Crystal; Symmetry; System; Method; Remark; Result
PtNiNa4Se4; Cm; -; r²SCAN; -; cell volume per atom 22.0 Å3/atom
ScInO3 (11-20) surface; P63/mmc; 5.1 Å thick film; PBEsol; -; CBM depth below vacuum 3.39 eV
SnSi4C5; Cm; neutral V_C center (site 3 of 5), 30-atom supercell, referenced to the pure elements; r²SCAN; -; defect formation enthalpy ΔHf 2.09 eV
IrMn3Si (110) surface; P213; 8.8 Å thick film; PET-OMat-S (machine-learned potential); -; specific surface energy 2.06 J/m^2
Ti2Ge; P4/nmm; (101) surface, 9.7 Å film; r²SCAN; -; density of electronic states g(E) within roughly 0.2 eV on either side of the Fermi level 1.161 states/eV per atom
Mg2Zn5O7; C2/m; Ag substituting for Zn (site 1 of 3), 1 in 15; PBEsol; -; "calculated maximum gap around the Fermi energy 0.627 eV; calculated HOMO-LUMO energy gap ΔEHL 0.147 eV"
Sn4Cu2Ni; C2/m; -; HSE06; -; calculated electronic band gap 0.00 eV
AgRbI2 (100) surface; I-4m2; 9.0 Å thick film; HSE06; -; CBM depth below vacuum 2.54 eV
Hf2Ti2CN3; R3m; neutral Ti vacancy (next to 3 C and 3 N), 32-atom cell; r²SCAN; -; density of electronic states g(E) within roughly 0.4 eV on either side of the Fermi level 0.285 states/eV per atom
Ti4Ag3Co; C222; -; r²SCAN; -; density of electronic states g(E) within roughly 0.4 eV on either side of the Fermi level 1.149 states/eV per atom
Ga2In2SSe3; Pm; -; HSE06+D3; -; calculated smallest valence-to-conduction band gap at the same k-point 1.590 eV
SnSc4GeN; Cmcm; -; HSE06; doubtful: it includes the strain energy of another functional's geometry; E_form -1.15 eV atom⁻¹